Calculated properties

formula	case	theory	remark	result
gas-phase reaction Hf(MeCp)2(CH3)2 + SiH(NH2)3 → HfH(MeCp)2(CH3) + Si(CH3)(NH2)3	second reactant: a molecular model of a hydride on nitride; surface modeled: silicon nitride	transition-state theory with Eckart tunneling on ωB97M-V//ωB97X-D3(BJ)	not checked against measurements	log10 P_rxn (per collision, T = 100 °C, high-pressure limit) -19.1; log10 P_rxn (per collision, T = 200 °C, high-pressure limit) -16.9; log10 P_rxn (per collision, T = 300 °C, high-pressure limit) -15.4; log10 P_rxn (per collision, T = 400 °C, high-pressure limit) -14.4
gas-phase H2S activation by Rh(CH2CHCH2)(CO) through oxidative addition to yield RhH(CH2CHCH2)(SH)(CO)	-	transition-state theory with Eckart tunneling on ωB97M-V//ωB97X-D3(BJ)	this method missed its lab check on rates; in ωB97M-V at 300 °C it's limited by collisions, so only an upper bound; part of the path wasn't followed, so the barrier may be higher; overstated, as the saddle lies below the reactants; may be far slower at low pressure	log10 P_rxn (per collision, T = 100 °C, high-pressure limit) 0.0; log10 P_rxn (per collision, T = 200 °C, high-pressure limit) 0.0; log10 P_rxn (per collision, T = 300 °C, high-pressure limit) 0.0; log10 P_rxn (per collision, T = 400 °C, high-pressure limit) 0.0
gas-phase PH3 activation by Rh(CH2CHCH2)(CO)2 through oxidative addition to yield RhH(CH2CHCH2)(PH2)(CO)2	-	transition-state theory with Eckart tunneling on ωB97M-V//ωB97X-D3(BJ)	this method missed its lab check on rates; part of the path wasn't followed, so the barrier may be higher; may be far slower at low pressure	log10 P_rxn (per collision, T = 100 °C, high-pressure limit) -10.4; log10 P_rxn (per collision, T = 200 °C, high-pressure limit) -9.1; log10 P_rxn (per collision, T = 300 °C, high-pressure limit) -8.3; log10 P_rxn (per collision, T = 400 °C, high-pressure limit) -7.7
protolytic ligand substitution of RhCl(CO)2(g) with CH3C(O)OH(g) that produces Rh(CH3C(O)O)(CO)2(g) and releases HCl(g)	-	transition-state theory with Eckart tunneling on ωB97M-V//ωB97X-D3(BJ)	this method missed its lab check on rates; overstated, as the saddle lies below the reactants	log10 P_rxn (per collision, T = 100 °C, high-pressure limit) -2.6; log10 P_rxn (per collision, T = 200 °C, high-pressure limit) -3.3; log10 P_rxn (per collision, T = 300 °C, high-pressure limit) -3.8; log10 P_rxn (per collision, T = 400 °C, high-pressure limit) -4.1
Cu(iPr-amd) + Cl → Cu(CH3CH(CH3)NC(CH2)NCH(CH3)CH3) + HCl in the gas phase	iPr-amd: N,N'-diisopropylacetamidinate	transition-state theory with Eckart tunneling on ωB97M-V//ωB97X-D3(BJ)	not checked against measurements; a lower saddle may exist; the pair may be trapped as a complex	log10 P_rxn (per collision, T = 100 °C, high-pressure limit) -0.9; log10 P_rxn (per collision, T = 200 °C, high-pressure limit) -1.2; log10 P_rxn (per collision, T = 300 °C, high-pressure limit) -1.4; log10 P_rxn (per collision, T = 400 °C, high-pressure limit) -1.6
the gas-phase protolysis Ir(acac)(CO)2 + (CH3)2NNH2 → Ir(CH3N(CH3)NH)(CO)2 + Hacac	Hacac: acetylacetone (enol), acac: acetylacetonate	transition-state theory with Eckart tunneling on ωB97M-V//ωB97X-D3(BJ)	this method missed its lab check on rates	log10 P_rxn (per collision, T = 100 °C, high-pressure limit) -14.6; log10 P_rxn (per collision, T = 200 °C, high-pressure limit) -12.9; log10 P_rxn (per collision, T = 300 °C, high-pressure limit) -11.8; log10 P_rxn (per collision, T = 400 °C, high-pressure limit) -11.0
ligand-exchange pathway from GeH(CH3)3 + Al(CH3)3 to Ge(CH3)4 + AlH(CH3)2 in the gas phase	-	transition-state theory with Eckart tunneling on ωB97M-V//ωB97X-D3(BJ)	not checked against measurements	log10 P_rxn (per collision, T = 100 °C, high-pressure limit) -20.1; log10 P_rxn (per collision, T = 200 °C, high-pressure limit) -17.1; log10 P_rxn (per collision, T = 300 °C, high-pressure limit) -15.1; log10 P_rxn (per collision, T = 400 °C, high-pressure limit) -13.7
gas-phase protolysis Pt(CH3)3Cp + HBr → Pt(CH3)3Br + CpH	-	transition-state theory with Eckart tunneling on ωB97M-V//ωB97X-D3(BJ)	this method missed its lab check on rates	log10 P_rxn (per collision, T = 100 °C, high-pressure limit) -15.3; log10 P_rxn (per collision, T = 200 °C, high-pressure limit) -12.9; log10 P_rxn (per collision, T = 300 °C, high-pressure limit) -11.4; log10 P_rxn (per collision, T = 400 °C, high-pressure limit) -10.3
gas-phase ligand exchange WH2Cp2 + SiH2I2 → WHCp2I + SiH3I	-	transition-state theory with Eckart tunneling on ωB97M-V//ωB97X-D3(BJ)	not checked against measurements; part of the path wasn't followed, so the barrier may be higher	log10 P_rxn (per collision, T = 100 °C, high-pressure limit) -20.0; log10 P_rxn (per collision, T = 200 °C, high-pressure limit) -17.0; log10 P_rxn (per collision, T = 300 °C, high-pressure limit) -15.0; log10 P_rxn (per collision, T = 400 °C, high-pressure limit) -13.6
reaction of Mo(OH)2Cl2 with H2O to form Mo(OH)3Cl and HCl in the gas phase	-	transition-state theory with Eckart tunneling on ωB97M-V//ωB97X-D3(BJ)	this method missed its lab check on rates; overstated, as the saddle lies below the reactants	log10 P_rxn (per collision, T = 100 °C, high-pressure limit) -4.5; log10 P_rxn (per collision, T = 200 °C, high-pressure limit) -4.2; log10 P_rxn (per collision, T = 300 °C, high-pressure limit) -4.2; log10 P_rxn (per collision, T = 400 °C, high-pressure limit) -4.2
B(CH2)(CH3)2 + NH3 abstraction channel of the gas-phase B(CH3)3 + NH2 reaction	-	transition-state theory with Eckart tunneling on ωB97M-V//ωB97X-D3(BJ)	-	log10 P_rxn (per collision, T = 100 °C, high-pressure limit) -6.7; log10 P_rxn (per collision, T = 200 °C, high-pressure limit) -6.2; log10 P_rxn (per collision, T = 300 °C, high-pressure limit) -5.7; log10 P_rxn (per collision, T = 400 °C, high-pressure limit) -5.4
the gas-phase ligand exchange Ti(CH3CH(CH3)O)4 + Si2H6 → TiH(CH3CH(CH3)O)3 + CH3CH(CH3)OSiH2SiH3	-	transition-state theory with Eckart tunneling on ωB97M-V//ωB97X-D3(BJ)	not checked against measurements	log10 P_rxn (per collision, T = 100 °C, high-pressure limit) -13.2; log10 P_rxn (per collision, T = 200 °C, high-pressure limit) -11.8; log10 P_rxn (per collision, T = 300 °C, high-pressure limit) -10.9; log10 P_rxn (per collision, T = 400 °C, high-pressure limit) -10.3
gas-phase H2O activation by RhH(PF3)3 through oxidative addition to yield RhH2(OH)(PF3)3	-	transition-state theory with Eckart tunneling on ωB97M-V//ωB97X-D3(BJ)	this method missed its lab check on rates; may be far slower at low pressure	log10 P_rxn (per collision, T = 100 °C, high-pressure limit) -23.3; log10 P_rxn (per collision, T = 200 °C, high-pressure limit) -19.4; log10 P_rxn (per collision, T = 300 °C, high-pressure limit) -16.8; log10 P_rxn (per collision, T = 400 °C, high-pressure limit) -14.9
protolytic ligand substitution of Ti(CH3)Cl3(g) with CH3CH(CH3)OH(g) that produces Ti(CH3CH(CH3)O)Cl3(g) and releases CH4(g)	-	transition-state theory with Eckart tunneling on ωB97M-V//ωB97X-D3(BJ)	this method missed its lab check on rates	log10 P_rxn (per collision, T = 100 °C, high-pressure limit) -11.1; log10 P_rxn (per collision, T = 200 °C, high-pressure limit) -10.2; log10 P_rxn (per collision, T = 300 °C, high-pressure limit) -9.6; log10 P_rxn (per collision, T = 400 °C, high-pressure limit) -9.2
reaction of MoCl2F4 with HCl to form MoCl3F3 and HF in the gas phase	-	transition-state theory with Eckart tunneling on ωB97M-V//ωB97X-D3(BJ)	this method missed its lab check on rates	log10 P_rxn (per collision, T = 100 °C, high-pressure limit) -16.3; log10 P_rxn (per collision, T = 200 °C, high-pressure limit) -13.8; log10 P_rxn (per collision, T = 300 °C, high-pressure limit) -12.1; log10 P_rxn (per collision, T = 400 °C, high-pressure limit) -10.9
reaction of SiH2I2 with CH3C(O)OH to form SiH2IOC(CH3)(O) and HI in the gas phase	-	transition-state theory with Eckart tunneling on ωB97M-V//ωB97X-D3(BJ)	this method missed its lab check on rates	log10 P_rxn (per collision, T = 100 °C, high-pressure limit) -12.4; log10 P_rxn (per collision, T = 200 °C, high-pressure limit) -11.0; log10 P_rxn (per collision, T = 300 °C, high-pressure limit) -10.1; log10 P_rxn (per collision, T = 400 °C, high-pressure limit) -9.4
ligand-exchange pathway from SnCl2 + SiH(CH3)3 to SnHCl + SiCl(CH3)3 in the gas phase	-	transition-state theory with Eckart tunneling on ωB97M-V//ωB97X-D3(BJ)	not checked against measurements	log10 P_rxn (per collision, T = 100 °C, high-pressure limit) -14.3; log10 P_rxn (per collision, T = 200 °C, high-pressure limit) -12.5; log10 P_rxn (per collision, T = 300 °C, high-pressure limit) -11.3; log10 P_rxn (per collision, T = 400 °C, high-pressure limit) -10.4
ligand-exchange pathway from WF6 + In(CH3)3 to W(CH3)F5 + In(CH3)2F in the gas phase	-	transition-state theory with Eckart tunneling on ωB97M-V//ωB97X-D3(BJ) (ωB97X-V for some structures)	not checked against measurements	log10 P_rxn (per collision, T = 100 °C, high-pressure limit) -13.5; log10 P_rxn (per collision, T = 200 °C, high-pressure limit) -11.9; log10 P_rxn (per collision, T = 300 °C, high-pressure limit) -10.9; log10 P_rxn (per collision, T = 400 °C, high-pressure limit) -10.1
ligand-exchange pathway from SnCl2 + SiH2Cl2 to SnHCl + SiHCl3 in the gas phase	-	transition-state theory with Eckart tunneling on ωB97M-V//ωB97X-D3(BJ)	not checked against measurements	log10 P_rxn (per collision, T = 100 °C, high-pressure limit) -14.6; log10 P_rxn (per collision, T = 200 °C, high-pressure limit) -12.7; log10 P_rxn (per collision, T = 300 °C, high-pressure limit) -11.4; log10 P_rxn (per collision, T = 400 °C, high-pressure limit) -10.5
abstraction reaction Ga(C2H5)3 + Br → Ga(CH3CH)(C2H5)2 + HBr in the gas phase	-	transition-state theory with Eckart tunneling on ωB97M-V//ωB97X-D3(BJ)	a lower saddle may exist; the pair may be trapped as a complex	log10 P_rxn (per collision, T = 100 °C, high-pressure limit) -4.4; log10 P_rxn (per collision, T = 200 °C, high-pressure limit) -3.8; log10 P_rxn (per collision, T = 300 °C, high-pressure limit) -3.3; log10 P_rxn (per collision, T = 400 °C, high-pressure limit) -3.0
gas-phase reaction Ru(acac)2(CO)2 + C6H5OH → Ru(OC6H5)(acac)(CO)2 + Hacac	second reactant: a molecular model of a phenolic hydroxyl; surface modeled: an oxidised carbon mask, or a resist; Hacac: acetylacetone (enol), acac: acetylacetonate	transition-state theory with Eckart tunneling on ωB97M-V//ωB97X-D3(BJ)	not checked against measurements; in ωB97M-V at 300 °C it's limited by the products' separation, so only an upper bound; the new group bends back onto the metal, which a surface may not allow	log10 P_rxn (per collision, T = 100 °C, high-pressure limit) -15.2; log10 P_rxn (per collision, T = 200 °C, high-pressure limit) -11.9; log10 P_rxn (per collision, T = 300 °C, high-pressure limit) -9.7; log10 P_rxn (per collision, T = 400 °C, high-pressure limit) -8.2
ligand-exchange pathway from RhCl(PF3)2 + SiH2I2 to RhI(PF3)2 + SiH2ClI in the gas phase	-	transition-state theory with Eckart tunneling on ωB97M-V//ωB97X-D3(BJ)	not checked against measurements; overstated, as the saddle lies below the reactants	log10 P_rxn (per collision, T = 100 °C, high-pressure limit) 0.0; log10 P_rxn (per collision, T = 200 °C, high-pressure limit) -0.7; log10 P_rxn (per collision, T = 300 °C, high-pressure limit) -1.7; log10 P_rxn (per collision, T = 400 °C, high-pressure limit) -2.4
gas-phase reaction CoCp(CO)2 + Si(OH)(OSiH3)3 → Co(OH)(CO)2 + Si(OSiH3)3(cyclo[CHCHCHCHCH])	second reactant: a molecular model of a lone silanol; surface modeled: silica	transition-state theory with Eckart tunneling on ωB97M-V//ωB97X-D3(BJ)	not checked against measurements; another of the model's groups binds in the highest saddle, which may lie too low; needs a change of spin, so may be far slower; another path, which needs no crossing of spins, may set the rate	base-10 logarithm of the probability of reaction per collision on the triplet surface at 100 °C in the high-pressure limit -28.7; base-10 logarithm of the probability of reaction per collision on the triplet surface at 200 °C in the high-pressure limit -23.3; base-10 logarithm of the probability of reaction per collision on the triplet surface at 300 °C in the high-pressure limit -20.4; base-10 logarithm of the probability of reaction per collision on the triplet surface at 400 °C in the high-pressure limit -18.4
reaction of RhF6 with HCOOH to form Rh(HCOO)F5 and HF in the gas phase	-	transition-state theory with Eckart tunneling on ωB97M-V//ωB97X-D3(BJ)	this method missed its lab check on rates; another path may be far faster	log10 P_rxn (per collision, T = 100 °C, high-pressure limit) -13.4; log10 P_rxn (per collision, T = 200 °C, high-pressure limit) -11.3; log10 P_rxn (per collision, T = 300 °C, high-pressure limit) -9.9; log10 P_rxn (per collision, T = 400 °C, high-pressure limit) -9.0
reaction of Pt(CH2CHCH2)2 with HBr to form Pt(CH2CHCH2)Br and CH3CHCH2 in the gas phase	-	transition-state theory with Eckart tunneling on ωB97M-V//ωB97X-D3(BJ)	this method missed its lab check on rates	log10 P_rxn (per collision, T = 100 °C, high-pressure limit) -11.5; log10 P_rxn (per collision, T = 200 °C, high-pressure limit) -9.9; log10 P_rxn (per collision, T = 300 °C, high-pressure limit) -8.8; log10 P_rxn (per collision, T = 400 °C, high-pressure limit) -8.0
ligand-exchange pathway from WH2(O)F2 + BH3 to WH3(O)F + BH2F in the gas phase	-	transition-state theory with Eckart tunneling on ωB97M-V//ωB97X-D3(BJ)	not checked against measurements; in ωB97M-V at 300 °C it's limited by collisions, so only an upper bound; overstated, as the saddle lies below the reactants	log10 P_rxn (per collision, T = 100 °C, high-pressure limit) 0.0; log10 P_rxn (per collision, T = 200 °C, high-pressure limit) 0.0; log10 P_rxn (per collision, T = 300 °C, high-pressure limit) 0.0; log10 P_rxn (per collision, T = 400 °C, high-pressure limit) 0.0
the gas-phase protolysis PtF6 + HCl → PtClF5 + HF	-	transition-state theory with Eckart tunneling on ωB97M-V//ωB97X-D3(BJ)	this method missed its lab check on rates; overstated, as the saddle lies below the reactants; strong spin-orbit coupling is left out	log10 P_rxn (per collision, T = 100 °C, high-pressure limit) -1.7; log10 P_rxn (per collision, T = 200 °C, high-pressure limit) -1.7; log10 P_rxn (per collision, T = 300 °C, high-pressure limit) -1.7; log10 P_rxn (per collision, T = 400 °C, high-pressure limit) -1.7
reaction of Si(CH3)4 with CH3CH2OH to form Si(CH3)3(OCH2CH3) and CH4 in the gas phase	-	transition-state theory with Eckart tunneling on ωB97M-V//ωB97X-D3(BJ)	this method missed its lab check on rates	log10 P_rxn (per collision, T = 100 °C, high-pressure limit) -30.7; log10 P_rxn (per collision, T = 200 °C, high-pressure limit) -25.4; log10 P_rxn (per collision, T = 300 °C, high-pressure limit) -21.8; log10 P_rxn (per collision, T = 400 °C, high-pressure limit) -19.3
gas-phase abstraction ScCp2Cl + H → ScCp2 + HCl	-	transition-state theory with Eckart tunneling on ωB97M-V//ωB97X-D3(BJ)	not checked against measurements	log10 P_rxn (per collision, T = 100 °C, high-pressure limit) -6.0; log10 P_rxn (per collision, T = 200 °C, high-pressure limit) -5.1; log10 P_rxn (per collision, T = 300 °C, high-pressure limit) -4.5; log10 P_rxn (per collision, T = 400 °C, high-pressure limit) -4.1
reaction of RhF5I with HI to form RhF4I2 and HF in the gas phase	-	transition-state theory with Eckart tunneling on ωB97M-V//ωB97X-D3(BJ)	this method missed its lab check on rates; in ωB97M-V at 300 °C it's limited by collisions, so only an upper bound; spin-contaminated; a ground state's spin is unsure; needs a change of spin, so may be far slower; a far lower saddle may exist; overstated, as the saddle lies below the reactants; a path in another spin may be far faster	log10 of the fraction of collisions that lead to reaction at 100 °C, quartet path, high-pressure limit 0.0; log10 of the fraction of collisions that lead to reaction at 200 °C, quartet path, high-pressure limit 0.0; log10 of the fraction of collisions that lead to reaction at 300 °C, quartet path, high-pressure limit 0.0; log10 of the fraction of collisions that lead to reaction at 400 °C, quartet path, high-pressure limit 0.0
ligand-exchange pathway from GeCl3CH3 + Al(CH3)3 to GeCl2(CH3)2 + Al(CH3)2Cl in the gas phase	-	transition-state theory with Eckart tunneling on ωB97M-V//ωB97X-D3(BJ)	not checked against measurements	log10 P_rxn (per collision, T = 100 °C, high-pressure limit) -14.1; log10 P_rxn (per collision, T = 200 °C, high-pressure limit) -12.4; log10 P_rxn (per collision, T = 300 °C, high-pressure limit) -11.3; log10 P_rxn (per collision, T = 400 °C, high-pressure limit) -10.5
reaction of Ir(CH3O)F5 with CH3OH to form Ir(CH3O)2F4 and HF in the gas phase	-	transition-state theory with Eckart tunneling on ωB97M-V//ωB97X-D3(BJ)	this method missed its lab check on rates; one step's saddle wasn't found in DFT; strong spin-orbit coupling is left out	log10 P_rxn (per collision, T = 100 °C, high-pressure limit) -11.8; log10 P_rxn (per collision, T = 200 °C, high-pressure limit) -10.2; log10 P_rxn (per collision, T = 300 °C, high-pressure limit) -9.1; log10 P_rxn (per collision, T = 400 °C, high-pressure limit) -8.3